alpha-quartz SiO2 in P3221, B_Si–Ga_Si pair, charge -1, spin 1/2, about C1 symmetry, nucleus: O with 1 B at 1.53 Å and 1 Ga at 1.91 Å, with the most spin | r2SCAN on HSE06 geometries | ¹⁷O CQ -12.0 MHz | N↑ − N↓ in the atom's Voronoi cell 0.806 electrons
baddeleyite-type HfO2, Sn_Hf–Va_O pair, charge +1, spin 1/2, on the O site with 3 Hf at a mean 2.08 Å, about C1 symmetry, nucleus: O with 3 Hf at 2.06 to 2.09 Å, 3.54 Å from the atom with the most spin | PBEsol on HSE06 geometries (remark: this charge is never the stable one; the sign means little, as η is near 1) | ¹⁷O CQ 0.89 MHz
alpha-Al2O3 in R-3c, F on O's site next to interstitial H, charge +1, spin 1/2, about C1 symmetry, nucleus: O with 4 Al at 1.84 to 1.99 Å and 1 H at 2.04 Å, 2.04 Å from the atom with the most spin | r2SCAN on HSE06 geometries (remark: this charge is never the stable one) | ¹⁷O CQ 2.02 MHz | N↑ − N↓ in the atom's Voronoi cell 0.053 electrons